{"formula": "a-Si₃N₄ with 4.3 NH₂/nm² and 4.3 NH/nm²", "case": "reaction [C2H2N3]* + MoO2Cl2 → Cl* + [C2H2N3]MoO2Cl at a full inhibitor layer of 1,2,4-triazole (bound by triazole + NH2* → C2H2N3* + NH3; 3.4 per nm²), 1.16 nm² cell, gas at 10 Pa", "xc": "transition-state theory on HSE06-D3(BJ)//r2SCAN+rVV10", "remark": "not checked against measurements; an unconfirmed saddle; its edge-sharing tetrahedra may be unusually reactive; one patch of a glass that a learned potential made; the slab has a lower form; with estimated vibrations", "log10 of the rate constant of the reaction from the adsorbed state in s⁻¹ (400 °C)": -0.7}
{"formula": "amorphous HfO₂ with 6.7 OH/nm²", "case": "reaction O-[C4H12NSi]* + HfCp2Cl2 → O-Hf(C5H5)2Cl* + [C4H12NSi]Cl (HfCp2Cl2 = dichlorobis(cyclopentadienyl)hafnium) at a full inhibitor layer of bis(dimethylamino)dimethylsilane (bound by SiMe2(NMe2)2 + H* → SiC4H12N* + C2H7N; 1.7 per nm²), less one molecule per cell,, 1.19 nm² cell, gas at 10 Pa", "xc": "transition-state theory on HSE06-D3(BJ)//r2SCAN+rVV10", "remark": "not checked against measurements; an unconfirmed saddle; one patch of a glass that a learned potential made; with estimated vibrations", "log10 of the rate constant of the reaction from the adsorbed state in s⁻¹ (250 °C)": -13.2}
{"formula": "clean copper (111) surface", "case": "reaction [C6H5N]H* + SiH3(NiPr2) → [C6H5N]SiH3* + HNiPr2 (SiH3(NiPr2) = (diisopropylamino)silane) at a full inhibitor layer of aniline (bound by aniline → C6H6N* + ½ H2; 5.4 per nm²), 1.48 nm² cell, gas at 10 Pa", "xc": "transition-state theory on rev-vdW-DF2//r2SCAN+rVV10", "remark": "not checked against measurements; from a constrained structure, not a true saddle; with estimated vibrations", "log10 of the rate constant of the reaction from the adsorbed state in s⁻¹ (250 °C)": -49.2}
{"formula": "amorphous SiO₂ with 4.1 OH/nm²", "case": "reaction [CH3O3S]* + Ru(tmm)(CO)3 → [CH3O3S]Ru(tmm)(CO)2* + CO (Ru(tmm)(CO)3 = tricarbonyl(trimethylenemethane)ruthenium) at a full inhibitor layer of methanesulfonic acid (bound by MeSO3H + OH* → CH3SO3* + H2O; 3.4 per nm²), less one molecule per cell,, 1.45 nm² cell, gas at 10 Pa", "xc": "transition-state theory on optB88-vdW//r2SCAN+rVV10", "remark": "not checked against measurements; an unconfirmed saddle; one patch of a glass that a learned potential made; the slab has a lower form; with estimated vibrations", "log10 of the rate constant of the reaction from the adsorbed state in s⁻¹ (250 °C)": -6.8}
{"formula": "amorphous Al₂O₃ with 7.2 OH/nm²", "case": "reaction O-[C3H7Cl2Si]* + MoO2Cl2 → O-MoOCl2(O[C3H7Cl2Si])* at a full inhibitor layer of trichloro(propyl)silane (bound by Si(nPr)Cl3 + H* → SiC3H7Cl2* + HCl; 2.7 per nm²), less one molecule per cell,, 1.11 nm² cell, gas at 10 Pa", "xc": "transition-state theory on ωB97M-V//r2SCAN+rVV10", "remark": "not checked against measurements; from a constrained structure, not a true saddle; one patch of a glass that a learned potential made; the slab has a lower form; with estimated vibrations", "log10 of the rate constant of the reaction from the adsorbed state in s⁻¹ (400 °C)": 5.2}
{"formula": "clean ruthenium (0001) surface", "case": "reaction Ru(EtCp)2 → C14H17Ru* + H* (by C-H scission; Ru(EtCp)2 = bis(ethylcyclopentadienyl)ruthenium) at a full inhibitor layer of aniline (bound by aniline → C6H6N* + ½ H2; 1.9 per nm²), 1.57 nm² cell, gas at 10 Pa", "xc": "transition-state theory on rev-vdW-DF2//r2SCAN+rVV10", "remark": "not checked against measurements; with estimated vibrations", "log10 of the rate constant of the reaction from the adsorbed state in s⁻¹ (250 °C)": 12.4, "log10 of the reverse rate constant in s⁻¹ (250 °C)": 6.5, "log10 of the reaction probability per collision (250 °C)": 0.0}
{"formula": "Cu₂O(100) surface bearing 5.6 bridging OH groups per nm², representing the native oxide of copper", "case": "reaction O-H* + HfCl4 → O-HfCl3* + HCl at a full inhibitor layer of (dimethylamino)trimethylsilane (bound by SiMe3(NMe2) + H* → SiC3H9* + C2H7N; 2.8 per nm²), 1.43 nm² cell, gas at 10 Pa", "xc": "transition-state theory on HSE06-D3(BJ)//r2SCAN+rVV10", "remark": "not checked against measurements; from a constrained structure, not a true saddle; the products lie above the transition state; with estimated vibrations", "log10 of the rate constant of the reaction from the adsorbed state in s⁻¹ (250 °C)": 0.9}
{"formula": "clean tungsten (110) surface", "case": "reaction OctSH → C8H17S* + H* (OctSH = 1-octanethiol), 1.48 nm² cell, gas at 10 Pa", "xc": "transition-state theory on optB88-vdW//r2SCAN+rVV10", "remark": "r2SCAN+rVV10 missed its lab check on sticking probabilities; crowded by its periodic images; with estimated vibrations", "log10 of the rate constant of the reaction from the adsorbed state in s⁻¹ (250 °C)": 9.5}
{"formula": "amorphous Si2N2O with 1.7 NH2, 3.4 OH and 3.4 NH per nm²", "case": "reaction N-H* + SiMe3(NMe2) → N-SiMe3* + HNMe2 (SiMe3(NMe2) = (dimethylamino)trimethylsilane), 1.18 nm² cell, gas at 10 Pa", "xc": "transition-state theory on ωB97M-V//r2SCAN+rVV10", "remark": "r2SCAN+rVV10 missed its lab check on sticking probabilities; its edge-sharing tetrahedra may be unusually reactive; one patch of a glass that a learned potential made; the slab has a lower form; with estimated vibrations", "log10 of the rate constant of the reaction from the adsorbed state in s⁻¹ (250 °C)": -0.1}
{"formula": "amorphous TiO₂ with 4.1 OH/nm²", "case": "reaction O-[C6H11]* + MoO2Cl2 → O-MoOCl2(O[C6H11])* at a full inhibitor layer of 3-hexyne (bound by hexyne + H* → C6H11*; 2.7 per nm²), 1.46 nm² cell, gas at 10 Pa", "xc": "transition-state theory on HSE06-D3(BJ)//r2SCAN+rVV10", "remark": "not checked against measurements; an unconfirmed saddle; one patch of a glass that a learned potential made; with estimated vibrations", "log10 of the rate constant of the reaction from the adsorbed state in s⁻¹ (400 °C)": 4.8}
{"formula": "bare TiN(100)", "case": "reaction [CH3O]* + Ru(EtCp)(dmpd) → dmpd* + [CH3O]Ru(EtCp) (Ru(EtCp)(dmpd) = (2,4-dimethylpentadienyl)(ethylcyclopentadienyl)ruthenium) at a full inhibitor layer of trimethoxy(propyl)silane (bound by Si(nPr)(OMe)3 → SiC5H13O2* + CH3O*; 1.7 per nm²), 1.78 nm² cell, gas at 10 Pa", "xc": "transition-state theory on optB88-vdW//r2SCAN+rVV10", "remark": "not checked against measurements; from a constrained structure, not a true saddle; its electronic state is in doubt; with estimated vibrations", "log10 of the rate constant of the reaction from the adsorbed state in s⁻¹ (250 °C)": -35.6}
{"formula": "amorphous Ta₂O₅ with 4.7 OH/nm²", "case": "reaction O-H* + MoO2Cl2 → O-MoOCl2(OH)* at a full inhibitor layer of trimethoxy(propyl)silane (bound by Si(nPr)(OMe)3 + H* → SiC5H13O2* + CH4O; 1.6 per nm²), 1.27 nm² cell, gas at 10 Pa", "xc": "transition-state theory on rev-vdW-DF2//r2SCAN+rVV10", "remark": "not checked against measurements; one patch of a glass that a learned potential made; the slab has a lower form; with estimated vibrations", "log10 of the rate constant of the reaction from the adsorbed state in s⁻¹ (400 °C)": 3.2}